DFT results

tetragonal ZnAgBaAs₂ (No. 119)
functional: r²SCAN
volume: 23 Å³ per atom

monoclinic Bi₂Lu₃SbO₆ (No. 12)
functional: r2SCAN+D3(BJ)-ATM
energy of mixing from LuBiO2 and LuSbO2 in the R-3m structure: 0.354 meV/atom